- α-cristobalite SiO2(101) with 4.9 single silanols per nm², band of the bend of CH bonded to two C and Ir (the highest in wavenumber of 5 such; 3 modes per cell) at the reacting site after the step O-H* + Ir(MeCp)(chd) → O-Ir(chd)* + MeCpH (chd = 1,3-cyclohexadiene), 1.6 nm² cell: r2SCAN+rVV10 (remark: not checked against measurements; the product may have lower forms) infrared intensity (per cell, field normal to the surface) 3.6 km/mol
- β-Si3N4(0001) covered with NH2 (6.0 nm⁻²) and NH (6.0 nm⁻²), band of the antisymmetric C-H stretch of CH3 bonded to O (4 modes per cell) at the reacting site after the step N-H* + Si(nPr)(OMe)3 → N-Si(nPr)(OMe)2* + MeOH, 1.5 nm² cell: rev-vdW-DF2 (remark: not checked against measurements; the product may have lower forms) infrared intensity (per cell, field normal to the surface) 14 km/mol